Simulation summary

Formula & System & Theory & Remark & Result \\
\hline
adsorbate-free Mo(110) & surface Mo atom (bonded to H and 10 Mo; level with the adsorbate-free surface's top heavy atom; one of 4 alike) beside reacted SiH3(NEt2) (split into C4H11NSi (on Mo) and 2 × H (on Mo)), areal coverage of 0.89 per square nanometer & r²SCAN ΔSCF on r²SCAN+rVV10 geometries & its lab check passed, but had no case like this; other products may be lower & Mo 3d5/2 BE (vs. EF, one-point calibration to experiment) 227.70 eV; ΔBE(Mo 3d5/2) vs. the substrate peak -0.19 eV; Mo 3d5/2 initial-state shift vs. the substrate line -0.04 eV; final-state relaxation term in BE(Mo 3d5/2) − BE(substrate Mo 3d5/2) -0.15 eV \\
0.25 ML O(fcc)/Ir(111)-(2×2) & Mo atom (in Cl4Mo; bonded to 4 Cl, and to O and 2 Ir of the surface) of reacted MoCl5 (split into Cl4Mo (on Ir and O) and Cl (on Ir)), areal coverage of 0.98 per square nanometer & r²SCAN ΔSCF on r²SCAN+rVV10 geometries & its lab check passed, but had no case like this; its calibration, in a metal, may not carry over; other products may be lower; less sure for a transition metal in a compound & Mo 3d5/2 BE (vs. EF, one-point calibration to experiment) 229.42 eV \\